Computed values

compound	space group	method	result
Zr$_{12}$Co$_{15}$Al$_{32}$	P4/mmm	r2SCAN	dω/dP of the highest-frequency Γ-point mode 4.72 cm⁻¹ per GPa; −∂ln ω/∂ln V of the highest-frequency phonon at Γ 1.62; dω/dP of the highest Raman-active mode 4.72 cm⁻¹ per GPa; bulk modulus B under hydrostatic conditions 137 GPa; highest Γ-point phonon frequency without LO–TO splitting 399 cm⁻¹
MnI$_{2}$	P$\bar{3}$m1	r2SCAN+rVV10	dω/dP of the highest-frequency Γ-point mode 3.42 cm⁻¹ per GPa; −∂ln ω/∂ln V of the highest-frequency phonon at Γ 0.33; dω/dP of the highest Raman-active mode 6.73 cm⁻¹ per GPa; minimum Grüneisen parameter of zone-center modes above 50 cm⁻¹ 0.33; bulk modulus B under hydrostatic conditions 18 GPa; highest Γ-point phonon frequency without LO–TO splitting 180 cm⁻¹